We ran DFT (PBEsol) on antisite mixing between the sublattices of hexagonal Al3Y (P6_3/mmc) (LRO parameter 0.75, ordered = 1, random = 0) (remark: the lattice partly rebuilt itself on relaxing) and found that its DOS at EF is 0.44 states/(eV atom) and its E − E_perfect per atom is 0.132 eV atom⁻¹.

We ran LDA on PBEsol geometries on Mo45Si30O25 in amorphous form (quenched from the melt) (remark: its elements have begun to separate, so it may depend on the cell's size; a learned potential made the glass) and found that its density of states at the Fermi energy N(EF) is 0.46 states/(eV atom).

When Ag randomly substituted for Cu in cubic Cu (copper) (Fm-3m) (c = 25.0/100 per lattice site) is calculated with DFT (PBEsol), the DOS at EF is 0.30 states/(eV atom).

We ran LDA on PBEsol geometries on Mo45N30O25 in amorphous form (quenched from the melt) (remark: a learned potential made the glass) and found that its density of states at the Fermi energy N(EF) is 0.42 states/(eV atom).

We ran DFT (PBEsol) on random vacancies on the Al sublattice of cubic CoAl (cobalt aluminide) (Pm-3m) (24% Al-site defects, equivalent to 11.8 in every 100 lattice sites, spins initialized ferromagnetically) (remark: not fully relaxed) and found that its DOS at EF is 0.74 states/(eV atom).

We ran r²SCAN on PBEsol geometries on F randomly substituted for N in cubic HfN (hafnium nitride) (Fm-3m) (2.9 defects per 100 lattice sites, i.e. 6% of the N sublattice) and found that its DOS at EF is 0.30 states/(eV atom).

We ran PBEsol + non-self-consistent spin-orbit coupling on rescaled r²SCAN geometries on an unsupported nanowire of diameter 1.24 nm with its axis along [0001], made of hexagonal Pd2Si (palladium silicide) (P-62m) (30-atom Pd20Si10 repeat unit) and found that its DOS at EF is 0.255 states/(eV atom).

We ran PBEsol on rescaled r²SCAN geometries on a free-standing (010) nanofilm (thickness 0.52 nm) of orthorhombic PdSi (palladium monosilicide) (Pnma) (3-layer slab) and found that its DOS at EF is 0.342 states/(eV atom).

When Zr randomly substituted for Mo in cubic Mo (molybdenum) (Im-3m) (c = 6.0/100 per lattice site) is calculated with DFT (PBEsol), the DOS at EF is 0.54 states/(eV atom).

When S randomly substituted for Si in orthorhombic TiSi2 (titanium disilicide) (Fddd) (6.2 defects per 100 lattice sites, i.e. 9% of the Si sublattice) is calculated with DFT (PBEsol), the DOS at EF is 0.26 states/(eV atom).

We ran DFT (r2SCAN) on a free-standing 0.71 nm thick (111) film of Ag (Fm-3m) (3 atomic layers, with 6.9 Cl atoms/nm² adsorbed in an ordered layer on the top face) and found that its DOS at EF per conductor atom is 0.441 states/(eV atom).

When Ti54Si36O10 in amorphous form (quenched from the melt) is calculated with LDA on PBEsol geometries (remark: a learned potential made the glass), the density of states at the Fermi energy N(EF) is 0.72 states/(eV atom).